Crystal  Symmetry  System  Functional  Remark  Result  experiment
NiSi2  Fm-3m  (110) surface, 7.7 Å film  LDA  doubtful: it includes the strain energy of another functional's geometry  surface energy σ 1.52 J m⁻²  -
Bi2Br3I3  -  2D sheet  PBE  -  unit-cell parameter a 7.595 Å; unit-cell parameter b 13.18 Å; mean nearest-neighbour distance 2.973 Å; vertical distance between the top and bottom atoms 3.778 Å; mean bond length at the Br site for 2-fold coordination 2.920 Å  -
Na3SI  Pm-3m  -  PBE  -  bulk modulus B_0 19 GPa  -
(100)-oriented SnSiO4 surface  P-42_1m  8.9 Å film  r2SCAN+rVV10  -  E_vac − E_CBM 5.29 eV  -
lanthanum scandium oxide  P3m1  -  PBEsol  doubtful  unit-cell parameter a 3.680 Å; mean nearest-neighbour distance 2.180 Å  -
Zn2CdHg3Te6  Cm  -  r2SCAN  -  mean bond length at the Zn site for 4-fold coordination 2.674 Å; mean bond length at the Cd site for 4-fold coordination 2.816 Å  -
TiNb3Mo2C3  P3m1  -  MACE-MPA-0 (machine-learned potential)  -  G_Hill 75.96 GPa; Hill Young's modulus E_H 205.7 GPa; C11 398.4 GPa; C12 162.7 GPa; C13 146.6 GPa; C33 403.3 GPa  -
SnSiGe2  P3m1  P atom occupying a Ge lattice site (next to 4 Si), 1 in 16  LDA  doubtful: the moment doesn't fit the electron count, so bands are partly filled on this k-mesh  total magnetic moment per cell 0.756 Bohr magnetons; maximum spin magnetic moment on a single atom 0.132 Bohr magnetons  -
PtNiAl3  P3m1  -  SevenNet-l3i5 (machine-learned potential)  -  softest optical mode frequency at q = 0 (negative if unstable) 133.2 1/cm  -
InGaN2  Pmn2_1  -  CHGNet 0.3.0 (machine-learned potential)  -  bulk modulus B_0 135 GPa  -
RuCuAl4  P4/mmm  neutral Ru vacancy, 24-atom cell  PBEsol  -  mean outward relaxation of the nearest neighbours around the defect -0.055 Å; max. displacement of host atoms 0.064 Å  -
HAlSO  -  sheet  PBEsol  -  average two-dimensional elastic modulus E_2D 147.7 N/m  -
CoSi2  I4/mmm  neutral Si vacancy, under -1.2% of biaxial strain in the (001) plane, 24-atom cell, Si-rich  PBE  -  E_f 2.36 eV  -
2H-molybdenum(IV) telluride  P6_3/mmc  -  GLLB-SC  -  average electron effective mass 0.49 m_e  -
VMn2Al  Fm-3m  -  PBEsol  doubtful  near-Fermi-level density of states (DOS, window half-width ≈ 0.4 eV) 0.700 states/eV per atom; DOS spin polarization near E_F -73.61 %; maximum spin magnetic moment on a single atom 1.304 Bohr magnetons  ordered moment = 1.5 μB (L21, for Mn, 298 K, neutron powder diffraction)
CdSbS2Br  C2/m  Se atom occupying a Br lattice site, 16.7% Se  PBEsol  doubtful: the moment doesn't fit the electron count, so bands are partly filled on this k-mesh  total magnetic moment per cell 0.544 Bohr magnetons; maximum spin magnetic moment on a single atom 0.076 Bohr magnetons  -